{"compound": "ZnF2 (110)", "system": "ligand transfer F* + AlCl(CH3)2 → CH3* + AlFCl(CH3), which hands CH3 to a top Zn atom (originally bonded to 5 F), surface area of 1.65 nm² per cell", "method": "r2SCAN+rVV10", "C-Zn distance at the transition state (a bond that the reaction forms) [Å]": 1.99, "Al-F distance at the transition state (a bond that the reaction forms) [Å]": 1.86, "Al-C distance at the transition state (a bond that the reaction breaks) [Å]": 2.63, "F-Zn distance at the transition state (a bond that the reaction breaks, shorter of two) [Å]": 2.14, "F-Zn distance at the transition state (a bond that the reaction breaks, longer of two) [Å]": 2.18, "lower bound on the transition state's imaginary frequency [cm-1]": 49}